cubic BAs, pair made of a B monovacancy and As-site Si, lowest formation energy configuration for each q
functional: DFT-HSE06
remark: not checked against measurements
lowest eigenvalue of the elastic dipole tensor in charge state 0 (positive for lattice expansion): -5.1 eV
intermediate eigenvalue of the elastic dipole tensor in charge state 0 (positive for lattice expansion): 0.0 eV
largest eigenvalue of the defect force-dipole tensor at charge 0 (positive when the defect expands the lattice): 0.0 eV

interstitial oxygen close to the interface of amorphous Al2O3 with the (001) face of In2O3 in the bixbyite structure, 0.0 Å into the amorphous Al2O3 from interface 2, bonded to 1 Al + 1 In + 1 O at charge +2, bonded to 4 In at charge -2
functional: HISS
remark: one site in one model; not converged with the cell's size; the same calculation in HSE06 missed its lab check
Hubbard U of the defect level, U_eff, with q = +1 as the middle charge state: -0.85 eV

protonolysis reaction WBr5(g) + HI(g) → WBr4I(g) + HBr(g)
functional: CCSD(T)//ωB97X-D3(BJ)
remark: the same calculation in ωB97M-V missed its lab check on transition metals' reaction enthalpies; strong spin-orbit coupling is left out
ΔH_r(T = 298 K): -3.3 kJ/mol

unsupported (001) nanosheet comprising 6 cationic layers of antipolar Pbca-ZrO2, top and bottom surfaces each with 2 H2O added per 53 Å², Miller indices of the 10.1 × 5.3 × 5.1 Å cell
functional: r²SCAN+rVV10
remark: this method missed its lab check; the bare film is only metastable
[E(slab + n H2O) − E(bare slab) − n E(H2O)]/n: -2.336 eV

cubic Y2O3 (Ia-3), Y-site Zn, charge +1, spin 1, on the Y site with 6 O at a mean 2.28 Å, about C2 symmetry, nucleus: Zn with 4 O at 2.00 to 2.17 Å, part of the defect, 2.8 Å from the atom with the most spin
functional: r²SCAN on HSE06 geometries
remark: a lower, rearranged state exists; the isotropic part lacks core polarization
isotropic hyperfine coupling constant of ⁶⁷Zn: -12.0 MHz
⁶⁷Zn dipolar hyperfine coupling T (A∥ = a_iso + 2T): -0.48 MHz

isolated Ga adatom on single-layer MoTe2
functional: transition-state theory on r²SCAN+rVV10
remark: this method missed its lab check on barriers
hopping rate per path in the easiest direction at 25 °C: 2.6e+08 s⁻¹
hopping rate per path in the easiest direction at 100 °C: 1.9e+09 s⁻¹
hopping rate per path in the easiest direction at 250 °C: 1.8e+10 s⁻¹
hopping rate per path in the easiest direction at 400 °C: 6.2e+10 s⁻¹

orthorhombic Pca2_1 HfO2 with Y and Ce on 6.25% and 3.12% of the cation sites and compensating V_O on 1.56% of the O sites, fully relaxed Hf29Y2CeO63 supercell, one special quasi-random structure
functional: DFT-PBEsol
one third of the trace of the static dielectric tensor at fixed strain: 23.1
static dielectric constant along the long a axis at fixed strain: 20.5
ε_22(0), electronic plus ionic, at fixed strain: 24.7
static dielectric tensor component ε_33 at fixed strain, with 3 along the polar axis c: 23.9

monolayer WSe2 capped with amorphous HfO2, Hf atom (bonded to 6 O at 1.94 to 2.55 Å; 1.9 Å from the defect's centre; 2.4 Å into the amorphous HfO2 from the interface) at an O vacancy (charge 0; 4.2 Å into the amorphous HfO2 from the interface) in a stack
functional: r²SCAN ΔSCF on HSE06+D3(BJ) geometries
remark: atoms' shifts narrowly missed their lab check; one small model of the interface; the frozen core made Hf's shifts 21% too large in test molecules
change in the same atom's Hf 4f binding energy on introducing the defect: -0.52 eV

Ge(100)-(2×1), with one Br on each dimer atom, etch step (*Ge)2(*GeBr)GeBr + HF(g) → (*Ge)2(*GeBr)GeF + HBr(g) (HF replacing Br), 1.28 nm² cell
functional: HSE06-D3(BJ)//r²SCAN+rVV10
remark: r2SCAN+rVV10 missed its lab check on barriers
E_a (from the adsorbed state): 1.31 eV
saddle-point energy relative to the separated-reactant asymptote: 1.12 eV
reverse activation barrier with respect to the adsorbed final state: 0.66 eV
overall barrier height (greatest energy of any state above any preceding one, desorption steps included): 1.31 eV

W interstitial in hydrogenated amorphous silicon carbonitride (a-SiCN:H, 21 at.% H), charge state q = +2, electron chemical potential at midgap, average over the cells' most stable sites
functional: PBEsol on r²SCAN geometries
remark: not checked against measurements; the glass is a bond-switching model; the guest binds to a flaw of the glass in some cells; the glass settled further in some cells
solution energy referenced to bulk W: 2.96 eV
solution energy relative to an isolated W atom: -6.18 eV

N_O near the a-HfO2/a-InGa3Zn2O8 interface, mixed Ga/Hf coordination (2 Ga, 1 Hf), 1.5 Å inside a-InGa3Zn2O8 from interface 1
functional: DFT-HSE06
remark: one site in one model; a metastable level; the glass itself may hold the carrier; a nearby site is lower; a lower state of another sort isn't counted; includes a wider rearrangement of the stack; not converged with the cell's size; an unsure charge correction; this method missed its lab check; includes rebonding
vertical transition level relative to the a-InGa3Zn2O8 valence band maximum, q = +2 → +3: 1.29 eV
ionic relaxation energy in charge state +3 after a vertical transition from charge state +2: 1.49 eV
ΔQ = (Σ m_i ΔR_i²)^½ between charge states +3 and +2: 24.0 amu^½ Å

amorphous In-Ga-Zn oxide (In:Ga:Zn = 2:1:3), Zn atom (bonded to 4 O; to 3 O without the defect; 3.64 Å from the defect) at interstitial H (charge -1; as H on metal; nearest metals Zn at 1.6 Å, In at 1.9 Å, In at 3.1 Å, In at 3.3 Å and Zn at 3.5 Å)
functional: LAK on r²SCAN geometries
remark: such values missed their lab check; a learned potential made the glass; usually not the lowest form at this charge
electric quadrupole interaction constant C_Q(⁶⁷Zn): 31.2 MHz

wurtzite ZnO (P63mc), Cu on Zn's site next to interstitial Li, charge +1, spin 1/2, about C1 symmetry, nucleus: O with 4 Zn at 1.96 to 1.98 Å, 4.79 Å from the atom with the most spin
functional: DFT-HSE06
¹⁷O HFC principal value A_ii (lowest in magnitude): -0.57 MHz
intermediate-magnitude principal value of the ¹⁷O hyperfine tensor: -0.61 MHz
¹⁷O principal hyperfine coupling constant (largest in magnitude): -2.27 MHz
core spin-polarisation contribution to A_iso(¹⁷O): 0.40 MHz

amorphous In-Ga oxide (In:Ga = 1:5), Ga atom (bonded to 6 O; to 5 O without the defect; 2.57 Å from the defect) at an O vacancy (charge +2; the missing O was bonded to 1 In and 2 Ga; nearest metals In at 1.9 Å, Ga at 2.0 Å, Ga at 2.6 Å, Ga at 2.7 Å and In at 3.3 Å)
functional: DFT-r2SCAN
remark: not checked against measurements; a learned potential made the glass; includes a lasting rearrangement of the glass; without the cell's charged background, about 0.2 eV higher per unit of positive charge; with the core hole its sign may differ
ΔE_B(Ga 1s, initial state) with respect to the pristine-film Ga average: 0.16 eV
defect-induced initial-state shift in the Ga 1s binding energy of the same atom: 0.02 eV

H at an interstitial site in amorphous In-W oxide (In:W = 5:1 at. ratio), structure 6, 165 atoms per cell
functional: HSE06 (relaxed in HSE06) + transition-state theory with r²SCAN prefactors
remark: a learned potential made the glass; the activation energy is too high, to judge by measurements on In-Ga-Zn oxides
common logarithm of the defect's diffusion coefficient in cm² s⁻¹, charge state +1, 100 °C: -19.6
common logarithm of the defect's diffusion coefficient in cm² s⁻¹, charge state +1, 200 °C: -15.4
common logarithm of the defect's diffusion coefficient in cm² s⁻¹, charge state +1, 300 °C: -12.7
common logarithm of the defect's diffusion coefficient in cm² s⁻¹, charge state +1, 400 °C: -10.8

HfOF2 in amorphous form, reaction HfH3* + F* → Hf vacancy + HfH3F(g) at a top Hf atom (originally bonded to 6 F), 1.39 nm² surface cell
functional: ωB97M-V//r²SCAN+rVV10
remark: not checked against measurements; one site of one small amorphous model
E_des(etch product): 4.04 eV

Hf(NMe2)4 adsorbed on AlN(10-10), with one F on each top Al and one H on each top N, associative (non-dissociative) adsorption at 1.08 nm⁻²
functional: HSE06-D3//r²SCAN+rVV10
remark: not checked against measurements
energy of adsorption, negative when adsorption is favorable: -1.05 eV

CoSi2 (Fm-3m), chlorine atoms randomly occupying cobalt lattice sites, c = 5.8/100 per lattice site, or 17% relative to Co sites only
functional: DFT-PBEsol
remark: many defects may have changed form on relaxing; not fully relaxed
closest Cl···Cl contact: 2.69 Å
shortest Cl–Co distance: 2.28 Å
shortest Cl–Si distance: 2.10 Å
closest Co···Co contact: 3.52 Å
shortest Co–Si distance: 2.17 Å
closest Si···Si contact: 2.31 Å

MFM capacitor at V = 0 (film: Pca21 Hf0.5Zr0.5O2 (001), both electrodes: IrO2 (100) with O termination), 8 cation planes thick, ordered alloy, rutile IrO2 strained to fit the film, abrupt single-domain model, polarization counted from cubic fluorite, with 1 O removed for each outermost cation at its top interface, polarized toward the top interface
functional: spin-polarized r²SCAN+rVV10 on geometries relaxed without spin
remark: not checked against measurements; some inner layers became tetragonal or distorted; an electrode reconstructed; the reference film became distorted at an interface; includes any change in the interface's reconstruction
uncorrected ΔE_red (stoichiometric → reduced interface, vs. O2 at 0 K): 3.68 eV per O removed

Ag(111) surface, no adsorbates or surface termination groups, reaction H2 → H* + H* (dissociative adsorption), 1.15 nm² surface cell
functional: RPBE//r²SCAN+rVV10
remark: not checked against measurements
adsorption energy prior to reaction, negative for binding: 0.04 eV
E_rxn (product vs. separated reactants): 0.98 eV
energy change from the separated reactants to the product, at the best site located: 0.66 eV

amorphous form of Ga2O3, O atom (neighbours Ga at 1.81 Å (which has 4 O), Ga at 1.84 Å (4 O), Ga at 1.95 Å (4 O)), no defects, quench #7
functional: DFT-r2SCAN
remark: not checked against measurements; a learned potential made the glass
ΔE_B(O 1s, initial state) with respect to the pristine-film O average: 0.56 eV

MoC (P-6m2), Si migration by the vacancy mechanism, on C's site, paired with a vacancy of C
functional: DFT-r2SCAN
Q_B(Si, TS) from Bader charge analysis: 0.16 e
μ(Si) at the transition state: 0 μ_B
V_rel (saddle point): 11.2 Å^3
closest Si-Mo contact in the saddle-point configuration: 2.31 Å
closest Si-C contact in the saddle-point configuration: 2.85 Å

nitrogen on the oxygen site with added hydrogen near the interface of a-Al2O3 on a-In3GaZn2O8, distance from interface 1 into the amorphous In3GaZn2O8: 2.4 Å
functional: HISS
remark: one site in one model; includes a wider rearrangement of the stack; not checked against measurements
dissociation energy for release of a free H atom, defect charge q = +3 in both initial and final states: 3.86 eV
dissociation energy for release of a free H atom, defect charge q = +2 in both initial and final states: 3.94 eV

HfB2 (P6/mmm), Ta_i diffusion
functional: optB86b-vdW on r²SCAN geometries
remark: not checked against measurements
energy cost of the true interstitial over the most stable form, where it replaces a host atom on its site: 0.07 eV

Re (P6_3/mmc), solute Hf atoms
functional: DFT-r2SCAN
remark: this method missed its lab check on differences between solutes
equilibrium activation energy for diffusion by the vacancy mechanism, relative to its most stable site: 4.39 eV

quartz (SiO2) (P3_221), pair made of Si-site Ge and Si-site C, M_tot = 0 μ_B at q = 0, M_tot = 1 μ_B at q = -1
functional: DD-r²SCAN
remark: one charge is never the lowest (negative U)
ΔQ in the one-dimensional configuration coordinate diagram (0/-1): 5.90 amu^½ Å
maximum atomic displacement between charge states 0 and -1: 0.70 Å

baddeleyite-type HfO2, pair made of Hf-site Zr and Hf-site Sc, Q = +1, S = 1, ~C1
functional: DFT-HSE06
N↑ − N↓ summed over all Hf atoms: -0.05 electrons
N↑ − N↓ summed over all O atoms: 2.07 electrons
N↑ − N↓ summed over all Sc atoms: -0.01 electrons
N↑ − N↓ summed over all Zr atoms: 0.00 electrons

OH/4H-SiC(0001) (1 OH on every top-layer Si), surface O atom (bonded to Si, and to Ti of the adsorbate; level with the adsorbate-free surface's top heavy atom) beside the adsorbed product of the step O-H* + Ti(NMe2)4 → O-Ti(NMe2)3* + HNMe2, at a coverage of 1.02/nm²
functional: r²SCAN+rVV10
remark: an idealized termination; the product may have lower forms
O-Si bond distance: 1.62 Å
oxygen–titanium bond distance to the adsorbate: 1.87 Å

zinc-blende BP, interstitial Cl, charge state +1
functional: r²SCAN + T-matrix
remark: not checked against measurements
lowest phonon resonance frequency (sharp or broad resonance) in the scattering phase shifts: 2.8 THz

added Rh atom in a-Ta3N5, charge state q = -1, electron chemical potential at midgap, average over the cells' most stable sites
functional: HSE06 on r²SCAN geometries
remark: not checked against measurements; a learned potential made the glass; charge or spin leaves the guest in some cells
solution energy relative to an isolated Rh atom: -3.73 eV

a regular O atom near the interface of GeO2 on Ge(001), 0.8 Å into the Ge from interface 2, total charge +1, reaction: H in a bond of the channel → H on the interface's O
functional: DFT-HSE06
remark: one path at one site in one model; the bonds that change differ from those named; not checked against measurements
E_a (forward): 1.24 eV
reverse energy barrier: 2.27 eV
ΔE_rxn: -1.03 eV

substitutional Co on the Al sublattice at the Σ11 (113)[1-10] symmetric tilt boundary in L12 Al3Sc, segregant areal density 0.9 nm^-2
functional: DFT (LDA)
remark: the solute's site lies off the boundary plane; the functionals differ on the solute's moment
magnetic moment at the Co solute site: 0.00 μ_B